When the reaction Ru(dmbd)(CO)3 → Ru(dmbd)(CO)2* + CO (Ru(dmbd)(CO)3 = tricarbonyl(2,3-dimethylbutadiene)ruthenium) at a full inhibitor layer of butanal (bound by butanal → C4H8O*; 0.9 per nm²) on amorphous Si3N4 with 4.3 NH2 and 4.3 NH per nm² (1.16 nm² cell, gas at 10 Pa) is calculated with transition-state theory on HSE06-D3(BJ)//r2SCAN+rVV10 (remark: not checked against measurements; a spectator ligand has slipped on or left its metal; from a constrained structure, not a true saddle; its edge-sharing tetrahedra may be unusually reactive; one patch of a glass that a learned potential made; the constraint may raise the top; the slab has a lower form; the true top may be higher; with estimated vibrations), the log10 of the net rate per site in s⁻¹ at 150 °C, ignoring competing reactions is -13.1, the log10 of the net rate per site in s⁻¹ at 250 °C, ignoring competing reactions is -10.6 and the log10 of the net rate per site in s⁻¹ at 350 °C, ignoring competing reactions is -9.0.
When the reaction MoCl5 → MoCl4* + Cl* at a full inhibitor layer of bis(dimethylamino)dimethylsilane (bound by SiMe2(NMe2)2 → SiC6H17N2* + ½ H2; 1.9 per nm²) on bare Ru(0001) (1.57 nm² cell, gas at 10 Pa) is calculated with transition-state theory on optB88-vdW//r2SCAN+rVV10 (remark: not checked against measurements; an unconfirmed saddle; the adsorbed precursor is ionized, so this holds only at about one per cell; the inhibitors move aside, over an unknown barrier; with estimated vibrations), the log10 of the net rate per site in s⁻¹ at 250 °C, ignoring competing reactions is 4.1, the log10 of the net rate per site in s⁻¹ at 400 °C, ignoring competing reactions is 4.1 and the log10 of the net rate per site in s⁻¹ at 550 °C, ignoring competing reactions is 4.0.
We ran transition-state theory on optB88-vdW//r2SCAN+rVV10 on the reaction [C4H9S]* + MoO2Cl2 → Cl* + [C4H9S]MoO2Cl at a full inhibitor layer of butanethiol (bound by BuSH + OH* → C4H9S* + H2O; 3.3 per nm²), less one molecule per cell, on amorphous HfO2 with 6.7 OH per nm² (1.19 nm² cell, gas at 10 Pa) (remark: not checked against measurements; from a constrained structure, not a true saddle; one patch of a glass that a learned potential made; the constraint may raise the top; with estimated vibrations) and found that its log10 of the net rate per site in s⁻¹ at 250 °C, ignoring competing reactions is 3.6, its log10 of the net rate per site in s⁻¹ at 400 °C, ignoring competing reactions is 3.8 and its log10 of the net rate per site in s⁻¹ at 550 °C, ignoring competing reactions is 3.4.
We ran transition-state theory on r2SCAN+rVV10 on the reaction AlEt3 → AlEt2* + Et* (AlEt3 = triethylaluminium) at a full inhibitor layer of aniline (bound by aniline → C6H6N* + ½ H2; 2.6 per nm²) on clean Mo(110) surface (1.54 nm² cell, gas at 10 Pa) (remark: not checked against measurements; an upper limit; from a constrained structure, not a true saddle; the final products' energy is unknown; the inhibitors move aside, over an unknown barrier; the true top may be higher; with estimated vibrations) and found that its log10 of the net rate per site in s⁻¹ at 150 °C, ignoring competing reactions is -23.5, its log10 of the net rate per site in s⁻¹ at 250 °C, ignoring competing reactions is -19.5 and its log10 of the net rate per site in s⁻¹ at 350 °C, ignoring competing reactions is -16.8.
When the reaction Hf(NMe2)4 → C8H23HfN4* + H* (by C-H scission, on the surface's metal atoms; Hf(NMe2)4 = tetrakis(dimethylamido)hafnium) at a full inhibitor layer of butanethiol (bound by BuSH → C4H9S* + ½ H2; 5.6 per nm²), less one molecule per cell, on TiN(100) (clean surface) (1.78 nm² cell, gas at 10 Pa) is calculated with transition-state theory on rev-vdW-DF2//r2SCAN+rVV10 (remark: not checked against measurements; from a constrained structure, not a true saddle; its electronic state is in doubt; the final products' energy is unknown; the reference layer relaxed to a lower form; with estimated vibrations), the log10 of the net rate per site in s⁻¹ at 150 °C, ignoring competing reactions is -42.8, the log10 of the net rate per site in s⁻¹ at 250 °C, ignoring competing reactions is -36.1 and the log10 of the net rate per site in s⁻¹ at 350 °C, ignoring competing reactions is -31.5.
When the reaction C2H3O2* + H2O → AcOH + OH* at a full inhibitor layer of acetic acid (bound by AcOH + OH* → C2H3O2* + H2O; 0.7 per nm²) on methylated amorphous SiO2 as a model for SiOCH, with 2.8 Si–CH3 nm⁻² and 1.4 OH nm⁻² (1.45 nm² cell, gas at 10 Pa) is calculated with transition-state theory on rev-vdW-DF2//r2SCAN+rVV10 (remark: r2SCAN+rVV10 missed its lab check on layers' densities and losses; one patch of a glass that a learned potential made; the slab may have a lower form), the log10 of the net rate per site in s⁻¹ at 150 °C, ignoring competing reactions is -0.5, the log10 of the net rate per site in s⁻¹ at 250 °C, ignoring competing reactions is -0.5, the log10 of the net rate per site in s⁻¹ at 350 °C, ignoring competing reactions is -0.4 and the log10 of the net rate per site in s⁻¹ at 450 °C, ignoring competing reactions is -0.4.
When the reaction Hf(NO3)4 → HfN4O12* (with its ring open) at a full inhibitor layer of aniline (bound by aniline → C6H6N* + ½ H2; 2.0 per nm²) on clean W(110) surface (1.48 nm² cell, gas at 10 Pa) is calculated with transition-state theory on r2SCAN+rVV10 (remark: not checked against measurements; from a constrained structure, not a true saddle; other bonds change too; with estimated vibrations), the log10 of the net rate per site in s⁻¹ at 150 °C, ignoring competing reactions is 4.1, the log10 of the net rate per site in s⁻¹ at 250 °C, ignoring competing reactions is 4.0 and the log10 of the net rate per site in s⁻¹ at 350 °C, ignoring competing reactions is 4.0.
When the reaction O-[C3H9Si]* + MoOCl4 → O-MoCl4(O[C3H9Si])* at a full inhibitor layer of (dimethylamino)trimethylsilane (bound by SiMe3(NMe2) + H* → SiC3H9* + C2H7N; 2.7 per nm²) on amorphous Al2O3 with 7.2 OH per nm² (1.11 nm² cell, gas at 10 Pa) is calculated with transition-state theory on HSE06-D3(BJ)//r2SCAN+rVV10 (remark: not checked against measurements; an unconfirmed saddle; one patch of a glass that a learned potential made; the product can fall back, so it assumes a further step that takes 1 s; the slab has a lower form; with estimated vibrations), the log10 of the net rate per site in s⁻¹ at 250 °C, ignoring competing reactions is -11.5, the log10 of the net rate per site in s⁻¹ at 400 °C, ignoring competing reactions is -9.1 and the log10 of the net rate per site in s⁻¹ at 550 °C, ignoring competing reactions is -8.0.